Simulation summary

Within HSE06, oxygen interstitial near the heterointerface of an amorphous Al2O3 film on amorphous In3GaZn2O8 (2.2 Å deep in amorphous Al2O3 measured from interface 1, +2 state with 1 Al, 1 In and 1 O neighbours, -2 state with 2 Al and 1 In neighbours) (remark: one site in one model; this method missed its lab check; includes rebonding) is found to have an E − EV of amorphous In3GaZn2O8 for the vertical +1 → 0 transition of 2.77 eV, a Franck-Condon relaxation energy in charge state 0 after the vertical transition from +1 of 1.61 eV, an E − EV of amorphous In3GaZn2O8 for the vertical 0 → +1 transition of 0.11 eV, a Franck-Condon relaxation energy in charge state +1 after the vertical transition from 0 of 1.06 eV and a ΔQ (+1/0) of 3.8 amu^½ Å.
the aqueous cleavage of the Hf-O bond of Hf(OSiH3)2(OH)-OSiH3 (a cluster model of a silicate of Hf) by water (3 further explicit waters, in pure water, hydrolysis) was studied in ωB97M-V/C-PCM//B3LYP-D4 (remark: this method missed its lab check; includes the metal's uptake of water; the metal may hold too few waters; forms with a further bridge, which can be much lower, were left out), where its G_rel of the reactant complex (RC) at 25 °C, with the infinitely separated reactants set to zero equals -63.8 kJ/mol, its ΔGTS relative to the free reactants for Hf–O bond scission at 25 °C equals 11.5 kJ/mol and its product-complex free energy at 25 °C, referenced to the free reactants equals -32.0 kJ/mol.
A C atom (in C2H5Zn; bonded to 2 H, C and Zn) of reacted ZnEt2 (split into C2H5ClZn (with Cl from the slab, on Cl) and C2H5 (on Ge)) on Si0.5Ge0.5(100)-(2×1) with the dangling bond of every dimer atom saturated by one Cl (θ = 0.82 nm⁻²) was studied in r2SCAN ΔSCF on r2SCAN+rVV10 geometries (remark: not checked against measurements; one random arrangement of the alloy; other products may be lower), where its C 1s XPS binding-energy shift relative to C bonded to 2 H, C and Zn in gas-phase DEZn equals -0.19 eV, its initial-state component of the C 1s BE shift referenced to C with 2 H, C and Zn neighbors in gaseous Zn(C2H5)2 equals 1.19 eV and its final-state (screening) part of the C 1s shift (relative to C bonded to 2 H, C and Zn in gaseous ZnEt2) equals -1.38 eV.
As on B's site next to Si on B's site in cubic BAs (F-43m) (charge -1, atom: Si with 5 As at 2.27 to 2.52 Å, part of the defect) was studied in HSE06 ΔSCF on r2SCAN geometries (remark: such values missed their lab check; one k-point can split like atoms by about 0.3 eV; the frozen core may make Si's shifts 10 to 20% too large; less sure, as charge may have moved towards the hole), where its Si 2p core-level binding energy shift relative to substitutional Si on the B site in charge state +1 equals -1.48 eV.
Within r2SCAN+rVV10, a single H atom on a freestanding h-BN monolayer with one B vacancy (remark: r2SCAN+rVV10 missed the one such barrier measured; the top is no saddle, but the path's highest minimum) is found to have an E(TS) − E(sheet) − E(free atom) for passage through the sheet of -5.06 eV, a transition-state energy for crossing the sheet vs. ½ H2 of -2.73 eV and an ETS for crossing the sheet vs an adatom on the pristine sheet of -4.99 eV.
Within r2SCAN, titanium aluminide (TiAl) (P4/mmm) (L1₀, (001)[110] shear, other stresses relaxed) (remark: run without spin, though a magnetic state lies lower at the highest stress) is found to have a Cauchy shear stress τ under 1.4% shear deformation of 1.74 GPa, a Cauchy shear stress τ under 3.5% shear deformation of 4.31 GPa, a Cauchy shear stress τ under 7% shear deformation of 8.34 GPa, a Cauchy shear stress τ under 10.5% shear deformation of 11.9 GPa, a Cauchy shear stress τ under 14% shear deformation of 14.7 GPa and a Cauchy shear stress τ under 17.5% shear deformation of 16.6 GPa.
Within BEEF-vdW on rescaled rev-vdW-DF2 geometries, Pd in place of one Ru atom 0.3 Å below the Ru(10-11) surface (remark: the same calculation in rev-vdW-DF2 missed its lab check on pure metals) is found to have an energy to replace one ruthenium atom with palladium using the elemental solids as reservoirs of -0.30 eV and a ΔE_seg (this site minus the equivalent site at 4.4 Å depth) of -0.88 eV.
the aqueous equilibrium [Mn(C2H7O7P2)(H2O)4]⁺ ⇌ [Mn(C2H6O7P2)(H2O)4] + H⁺ (ligand, in any protonation state: 1-hydroxyethane-1,1-diphosphonate) was studied in PBE0-D3(BJ)/SMD//B3LYP-D4 with 12 explicit outer waters (remark: the same calculation in ωB97M-V/SMD missed its lab check; the method's mean absolute error on like measurements is 2.2 log units; a species often fell apart among outer waters), where its pKa (25 °C) equals 0.4.
Within HISS, an O vacancy near the polar 4H-SiC/SiO2 interfaces (model 3) (1.9 Å into the amorphous SiO2 from interface 1, the Si face, (0001), of 4H-SiC against SiO2, total charge 0, reaction: Si-Si + H2 → Si-H + H-Si) (remark: one path at one site in one model; not checked against measurements) is found to have an activation energy of the reverse reaction of 2.94 eV.
Within CCSD(T)//ωB97X-D3(BJ), the gas-phase electron-impact dissociative ionization WCl3Br2 + e⁻ → Cl⁺ + WCl2Br2 + 2e⁻ (remark: not checked against measurements; some of this molecule's thresholds have a large triples correction) is found to have a thermodynamic threshold energy at 0 K of 15.58 eV.
Pt substituting for Si near the interface between Si4O5N2 and Si(001) (depth in Si = 3.4 Å, relative to interface 1) was studied in HSE06 (remark: one site in one model; one charge is only metastable), where its E(+2/+1) − EV, with EV of Si equals -0.26 eV and its E(-1/-2) − EV, with EV of Si equals 1.27 eV.
A substitutional P dopant paired with a substitutional Bi dopant in germanium (Ge) (at the measured lattice, charge +1, spin 1/2, about Cs symmetry, nucleus: Bi with 3 Ge at 2.70 Å and 1 P at 2.76 Å, part of the defect, 2.76 Å from the atom with the most spin) was studied in PBEsol on HSE06 geometries (remark: this charge is never the stable one), where its Voronoi spin population of the atom equals 0.091 electrons.